Computed values

## tetragonal FeCoNi(100) surface (I4mm, tetragonal), 4.9 Å film
BLYP results
remark: doubtful: it includes the strain energy of another functional's geometry
γ_surf: 1.93 J/m²

## orthorhombic Ti2N2O(110) surface (Cmc21, orthorhombic), 15.4 Å film
GGA-PBEsol results
calculated min. direct gap: 2.152 eV

## wurtzite CdTe(11-20) surface (P63mc, hexagonal), 6.9 Å film
PET-OMAD-S (machine-learned potential) results
γ_surf: 0.24 J/m²

## monoclinic TaMoO4(001) surface (P21/c, monoclinic), 9.9 Å film
GGA-PBEsol results
remark: doubtful: it includes the strain energy of another functional's geometry
γ_surf: 1.40 J/m²

## NiAs-type MoN (P63/mmc), (10-10) surface, 10.0 Å film
GGA-PBEsol results
vacuum work function: 4.27 eV
experiment: MoN (phase not stated): work function 5.33 eV (capacitor top electrode material)

## orthorhombic Hf2ZrTiO8 (C222, orthorhombic), N_O (next to 1 Hf, 1 Ti and 1 Zr), 1 in 32
RPBE results
remark: doubtful: it includes the strain energy of another functional's geometry
substitutional energy: 4.81 eV

## orthorhombic GeO2(110) surface (C2221, orthorhombic), 4.4 Å film
GGA-PBEsol results
electron affinity (EA): 4.83 eV

## monoclinic WTi5C6(100) surface (C2/m, monoclinic), 19.2 Å film
GGA-PBE results
density of states within about 0.2 eV of the Fermi energy: 0.253 states/eV per atom